Simulation summary

| Crystal | Symmetry | Functional | Average Fermi velocity [10⁵ m/s] |
|---|---|---|---|
| arsenic | Pm-3m, cubic | AM05 | 16.85 |
| AgCuIn | R3m, rhombohedral | GGA-PBE | 10.81 |